Computed values

With r²SCAN+U, we obtain for Ca3CoRhO6 (space group P-1) a distance to the convex hull of 20 meV/atom and a mass density of 4.81 g/cm³.

With r2SCAN, we obtain for CrB-type SrSi (space group Cmcm) a Drude plasma energy of 2.3 eV, a r.m.s. band velocity at the Fermi level of 0.45 ×10⁶ m/s, a sum of the spin-up and spin-down DOS at the Fermi energy of 0.28 per eV per atom, an electron–phonon coupling constant λ of 0.18, a transport electron-phonon coupling constant of 0.20 and a median phonon energy weighted by α_tr²F(ω)/ω of 23 meV.

Calculations on YBiTe3 (space group R3m) with HSE06 yield a high-frequency dielectric constant ε∞ of 12.6, a real part of the refractive index of 3.55, an optical anisotropy Δn of 0.507, a reflectance R (hν < Eg) of 0.314 and a high-frequency polarizability α∞ of 32.7 Å³ per formula unit.

Calculations on LiGaS2 (space group Pna2_1) (at T = 300 K) with r2SCAN yield a median heat-carrier MFP of 100 nm, a median phonon group velocity (heat-carrying modes) of 2.4 km/s and a median relaxation time of heat-carrying phonons of 37 ps.

With r²SCAN + SOC, we obtain for Bi2TeS2 (space group R3m) (remark: The undoped crystal's own electrons and holes change the coefficient by 10 μV/K or more up to 10¹⁸ per cm³ at 300 K, up to 10¹⁹ at 600 K and up to 10²⁰ at 900 K, and the second set's often at heavier doping and lower temperature too. Those values, of which some even have their sign reversed, hang on the gap, and on giving electrons and holes the same relaxation time. r2SCAN usually makes a gap too narrow. HSE06 gives these bands a gap of 0.31 eV) a σaa/τ at zero doping and T = 300 K of 0.026 ×10¹⁸ per Ω m s, a σaa/τ at zero doping and T = 600 K of 0.54 ×10¹⁸ per Ω m s, a σaa/τ at zero doping and T = 900 K of 2.0 ×10¹⁸ per Ω m s, an undoped electrical conductivity over relaxation time along the c axis at room temperature of 0.0093 ×10¹⁸ per Ω m s, an undoped electrical conductivity over relaxation time along the c axis at 600 K of 0.17 ×10¹⁸ per Ω m s and an undoped electrical conductivity over relaxation time along the c axis at 900 K of 0.55 ×10¹⁸ per Ω m s.

With r²SCAN + SOC, we obtain for hole transport in Ag2SiF6 (space group C2/m) (remark: The holes are so heavy that they may hop rather than move in bands, which the calculation assumes) a (PF/τ)_max (300 K) of 8.4 ×10¹⁰ W/(m K² s), a (PF/τ)_max (600 K) of 8.3 ×10¹⁰ W/(m K² s) and a (PF/τ)_max (900 K) of 7.3 ×10¹⁰ W/(m K² s).

With r2SCAN, we obtain for MgHgSi2P4 (space group I-4) (remark: signs depend on the cell's orientation) a piezoelectric coefficient d14 of 3.6 pC/N, a piezoelectric coefficient d15 of 0.9 pC/N, a piezoelectric coefficient d31 of 1.4 pC/N and a piezoelectric coefficient d36 of 0.1 pC/N.

Calculations on Cu2Al2TeSe3 (space group C2) with r²SCAN + SOC yield a 900 K conductivity-to-relaxation-time ratio (undoped) of 0.0014 ×10¹⁸ per Ω m s.

With r²SCAN + SOC, we obtain for Zr3Ni4Sb2As2 (space group I-42m) (remark: The undoped crystal's own electrons and holes change the coefficient by 10 μV/K or more up to 10¹⁸ per cm³ at 600 K and up to 10²⁰ at 900 K, and the second set's often at heavier doping and lower temperature too. Those values, of which some even have their sign reversed, hang on the gap, and on giving electrons and holes the same relaxation time. r2SCAN usually makes a gap too narrow. HSE06 gives these bands a gap of 0.75 eV) a Sa (undoped, 300 K) of -473 μV/K, a Sa (undoped, 600 K) of -167 μV/K, a Sa (undoped, 900 K) of -157 μV/K, a Seebeck coefficient Sc of the undoped material at room temperature of 36 μV/K, a Seebeck coefficient Sc of the undoped material at 600 K of -171 μV/K and a Seebeck coefficient Sc of the undoped material at 900 K of -219 μV/K.

With HSE06 + SOC, we obtain for conduction-band electrons in defect chalcopyrite CdAl2S4 (space group I-4) a Seebeck coefficient (1e+18 cm⁻³ doping, 600 K) of -422 μV/K, a Seebeck coefficient (1e+19 cm⁻³ doping, 600 K) of -230 μV/K and a Seebeck coefficient (1e+20 cm⁻³ doping, 600 K) of -80 μV/K.

With r2SCAN, we obtain for kyawthuite (BiSbO4) (space group C2/c) a one-dimensional r.m.s. amplitude of vibration of bismuth atoms at 298 K of 0.078 Å, a one-dimensional r.m.s. amplitude of vibration of antimony atoms at 298 K of 0.055 Å and a one-dimensional r.m.s. amplitude of vibration of oxygen atoms at 298 K of 0.083 Å.

With r²SCAN+rVV10, we obtain for YSbS3 (space group P2_1/m) (remark: without LO-TO splitting) a top zone-centre optical mode of 340 cm^-1.

Calculations on hole transport in SrAg2GeSe2S2 (space group C2) with r²SCAN + SOC (remark: The undoped crystal's own electrons and holes change the coefficient by 10 μV/K or more up to 10¹⁸ per cm³ at 900 K, and the second set's often at heavier doping and lower temperature too. Those values hang on the gap, and on giving electrons and holes the same relaxation time. r2SCAN usually makes a gap too narrow. HSE06 gives these bands a gap of 1.09 eV) yield a Seebeck coefficient (1e+18 cm⁻³ doping, 900 K) of 185 μV/K, a Seebeck coefficient (1e+19 cm⁻³ doping, 900 K) of 328 μV/K and a Seebeck coefficient (1e+20 cm⁻³ doping, 900 K) of 158 μV/K.

With HSE06 + SOC, we obtain for AgScCr2O8 (space group I-4m2) an intrinsic S at T = 900 K (DOS scattering model) of -865 μV/K.

Calculations on TbAgTe2 (space group P-421m) (at 300 K) with r²SCAN+rVV10 yield an upper cut-off frequency enclosing 50% of the integrated spectral thermal conductivity κ(ω) of 23 cm^-1 and an upper cut-off frequency enclosing 90% of the integrated spectral thermal conductivity κ(ω) of 83 cm^-1.

With r²SCAN + SOC, we obtain for electrons in K2U2O7 (space group P21/c) a Seebeck coefficient (1e+18 cm⁻³ doping, 300 K) of -619 μV/K, a Seebeck coefficient (1e+19 cm⁻³ doping, 300 K) of -421 μV/K, a Seebeck coefficient (1e+20 cm⁻³ doping, 300 K) of -223 μV/K and a Seebeck coefficient (1e+21 cm⁻³ doping, 300 K) of -41 μV/K.

With r2SCAN, we obtain for AgAuF6 (space group P312) a Kurtz–Perry effective second-harmonic generation coefficient dKP of 277 pm/V, a d_max for E(2ω) ∥ E(ω) of 401 pm/V and a Miller's rule coefficient Δ of 0.462 pm/V.

With r²SCAN + SOC, we obtain for conduction-band electrons in A-type Pm2O3 a peak thermoelectric power factor per relaxation time at 600 K for a thermopower magnitude of 100 μV/K or more of 21 ×10¹⁰ W/(m K² s).

Calculations on C4H4Li2O6 (space group C222_1) with r²SCAN+rVV10 yield a maximum phonon frequency of 3262 cm^-1, a highest LO phonon frequency at Γ of 3262 cm^-1, an average phonon wavenumber of 909 cm^-1, a first-moment Debye temperature of 1743 K, a max. phononic bandgap width of 1341 cm^-1 and a zero-point vibrational energy of 169.0 meV/atom.

Calculations on Y(SeO3)F (space group P21/m) with r2SCAN yield a phonon contribution to the Helmholtz free energy (T = 50 K) of 60 meV/atom, a phonon contribution to the Helmholtz free energy (T = 100 K) of 57 meV/atom, a phonon contribution to the Helmholtz free energy (T = 200 K) of 44 meV/atom, a phonon contribution to the Helmholtz free energy (T = 298 K) of 22 meV/atom, a phonon contribution to the Helmholtz free energy (T = 600 K) of -80 meV/atom and a phonon contribution to the Helmholtz free energy (T = 1000 K) of -272 meV/atom.

Calculations on LaBiO4 (space group I4_1/a) with r²SCAN + SOC yield a carrier concentration n = p in the undoped material at 900 K of 1.2e+16 per cm³.

With r2SCAN, we obtain for ZnPtTeO6 (space group P4_2nm) a one-dimensional r.m.s. amplitude of vibration of zinc atoms at 298 K of 0.070 Å, a one-dimensional r.m.s. amplitude of vibration of platinum atoms at 298 K of 0.047 Å, a one-dimensional r.m.s. amplitude of vibration of tellurium atoms at 298 K of 0.049 Å and a one-dimensional r.m.s. amplitude of vibration of oxygen atoms at 298 K of 0.077 Å.

With r²SCAN+U, we obtain for Rb3FeO3 (space group C2/m) a phonon contribution to the Helmholtz free energy (T = 50 K) of 39 meV/atom, a phonon contribution to the Helmholtz free energy (T = 100 K) of 34 meV/atom, a phonon contribution to the Helmholtz free energy (T = 200 K) of 14 meV/atom, a phonon contribution to the Helmholtz free energy (T = 298 K) of -16 meV/atom, a phonon contribution to the Helmholtz free energy (T = 600 K) of -150 meV/atom and a phonon contribution to the Helmholtz free energy (T = 1000 K) of -384 meV/atom.

Calculations on Ca2BiNbO6 (space group Cmc2_1) with r2SCAN yield a refractive index for light polarized along the a axis of 1.895, a refractive index for light polarized along the b axis of 1.907 and a n (E ∥ c) of 2.041.